Simulation summary

Crystal & System & Functional & Remark & Result \\
\hline
gaseous GeHEt & name: ethylhydridogermanium & G0W0@ωB97X-D3(BJ)//ωB97X-D3(BJ) & not checked against measurements & electron binding energy of occupied level 8, numbered downward from the highest with degenerate levels taken together 20.5 eV; electron binding energy of occupied level 9, numbered downward from the highest with degenerate levels taken together 24.2 eV \\
gaseous SnCl2I2 & name: dichlorodiiodotin & G0W0@ωB97X-D3(BJ)//ωB97X-D3(BJ) & not checked against measurements & electron binding energy of occupied level 8, numbered downward from the highest with degenerate levels taken together 16.8 eV; electron binding energy of occupied level 9, numbered downward from the highest with degenerate levels taken together 21.9 eV; electron binding energy of occupied level 10, numbered downward from the highest with degenerate levels taken together 25.0 eV; electron binding energy of occupied level 11, numbered downward from the highest with degenerate levels taken together 25.5 eV \\
gaseous Bi(NMe2)3 & name: tris(dimethylamido)bismuth & G0W0@ωB97X-D3(BJ)//ωB97X-D3(BJ) & not checked against measurements & electron binding energy of occupied level 8, numbered downward from the highest with degenerate levels taken together 13.5 eV; electron binding energy of occupied level 9, numbered downward from the highest with degenerate levels taken together 13.7 eV; electron binding energy of occupied level 10, numbered downward from the highest with degenerate levels taken together 14.3 eV; electron binding energy of occupied level 11, numbered downward from the highest with degenerate levels taken together 14.4 eV; electron binding energy of occupied level 12, numbered downward from the highest with degenerate levels taken together 14.7 eV; electron binding energy of occupied level 13, numbered downward from the highest with degenerate levels taken together 15.0 eV \\
gaseous In(NHMe)3 & name: tris(methylamido)indium & G0W0@ωB97X-D3(BJ)//ωB97X-D3(BJ) & not checked against measurements & electron binding energy of occupied level 8, numbered downward from the highest with degenerate levels taken together 15.8 eV; electron binding energy of occupied level 9, numbered downward from the highest with degenerate levels taken together 21.1 eV; electron binding energy of occupied level 10, numbered downward from the highest with degenerate levels taken together 23.8 eV; electron binding energy of occupied level 11, numbered downward from the highest with degenerate levels taken together 26.5 eV \\
gaseous Sn(OEt)4 & name: tetraethoxotin & G0W0@ωB97X-D3(BJ)//ωB97X-D3(BJ) & not checked against measurements & electron binding energy of occupied level 8, numbered downward from the highest with degenerate levels taken together 14.4 eV; electron binding energy of occupied level 9, numbered downward from the highest with degenerate levels taken together 14.6 eV; electron binding energy of occupied level 10, numbered downward from the highest with degenerate levels taken together 15.3 eV; electron binding energy of occupied level 11, numbered downward from the highest with degenerate levels taken together 15.5 eV; electron binding energy of occupied level 12, numbered downward from the highest with degenerate levels taken together 16.1 eV; electron binding energy of occupied level 13, numbered downward from the highest with degenerate levels taken together 16.4 eV \\
gaseous AlCp & name: (cyclopentadienyl)aluminium & G0W0@ωB97X-D3(BJ)//ωB97X-D3(BJ) & not checked against measurements & electron binding energy of occupied level 8, numbered downward from the highest with degenerate levels taken together 22.8 eV; electron binding energy of occupied level 9, numbered downward from the highest with degenerate levels taken together 27.4 eV \\
gaseous Sn(OH)(acac) & name: (acetylacetonato)(hydroxo)tin & G0W0@ωB97X-D3(BJ)//ωB97X-D3(BJ) & not checked against measurements & electron binding energy of occupied level 8, numbered downward from the highest with degenerate levels taken together 13.6 eV; electron binding energy of occupied level 9, numbered downward from the highest with degenerate levels taken together 14.0 eV; electron binding energy of occupied level 10, numbered downward from the highest with degenerate levels taken together 14.6 eV; electron binding energy of occupied level 11, numbered downward from the highest with degenerate levels taken together 14.7 eV; electron binding energy of occupied level 12, numbered downward from the highest with degenerate levels taken together 15.0 eV; electron binding energy of occupied level 13, numbered downward from the highest with degenerate levels taken together 15.3 eV \\